[r2SCAN] InGaZnO4 in P2/m, No. 10, native O interstitial (O_i), ordered cations, spin moment of 1 μB in the -1 charge state and 0 μB in the -2 charge state (remark: one charge is never the lowest (negative U); such energies were too low in their lab check): vertical photoionization energy (electron release from charge -2) = 1.28 eV, vertical emission energy if radiative (hole capture at charge -2) = 0.51 eV
[harmonic transition-state theory on RPBE//rev-vdW-DF2] scission of surface-bound Co(CH2CHCH2)(CO)3 into surface-bound Co(CO)3 and CH2CHCH2 on the Al/Co termination of CoAl(110) (remark: the program warned about an electronic state): log10 of the backward rate constant in s⁻¹ (300 °C, per site at unit coverages) = -13.4, log10 of the reaction probability per collision from the gas (300 °C) = -14.1
[PBEsol] hydroxylated m-HfO2(001) with 7.6 bridging OH/nm², band of the antisymmetric Hf-O stretch of O bonded to three Hf (mixed with the skeletal bend at Hf bonded to seven O; the 3rd highest in wavenumber of 3 such; one mode per cell) at the reacting site after the step O-H* + HfCl4 → O-HfCl3* + HCl, 1.1 nm² surface cell (remark: such values missed their lab check in r2SCAN+rVV10; the product may have lower forms; less sure, as it couples to atoms that were held): harmonic wavenumber = 490 cm-1
[r²SCAN+rVV10//rev-vdW-DF2] surface-bound Ir(CO) on IrSi (011) in the b < a < c axis setting, Si-terminated (remark: the same calculation in rev-vdW-DF2 missed its lab check): formation energy (against Ir(s), CH4(g), H2O(g) and H2(g)) = 1.66 eV
[PBEsol] alpha-Ta, vacancy-mediated Al diffusion on the Ta sublattice, path: the lowest for long-range travel: migration barrier = 0.79 eV
[r²SCAN on r²SCAN+rVV10 geometries] bare Rh(111), C atom (bonded to 2 H, O and C; one of 4 alike) of intact adsorbed Si(OEt)4, coverage 1.01 per nm² (remark: the hole is probably overscreened in this small cell): Bader charge of C (with the core hole, counting its charge) = -0.62 e, adsorbate's gain of Bader electrons with the core hole (which overstates the charge transfer) = 0.47
[r²SCAN+rVV10] (111)-oriented bixbyite In2O3 with a hydroxylated surface (bridging OH: 3.4 nm⁻²), loss peak (mostly the O-H stretch of OH bonded to two In) in the infrared difference spectrum (after less before, reacting groups only, field normal to the surface, 20 cm-1 line width) of the step O-H* + SiMe3(NMe2) → O-SiMe3* + HNMe2, 1.8 nm² surface cell (remark: not checked against measurements; noisy force constants; the product may have lower forms): infrared intensity lost (per cell, as that of one line of the same height) = 11 km/mol
[HSE06 ΔSCF on r²SCAN+rVV10 geometries] silanol-terminated SiO2 (α-cristobalite, (101) face) with 4.9 single ≡Si–OH sites per nm², N atom (in C10H18HfNO; bonded to 2 C and Hf) of the adsorbed product of the step O-Hf(C5H5)(NMe2)2* + iPrOH → O-Hf(C5H5)(NMe2)(OiPr)* + HNMe2 (earlier: HfCp(NMe2)3 binds at O-H and loses NMe2 as HNMe2), at a coverage of 0.61/nm² (remark: its lab check passed, but had no case like this; the product may have lower forms): core-level N 1s binding energy (from the vacuum level of the adsorbate-free surface, calibrated to one measured line) = 403.22 eV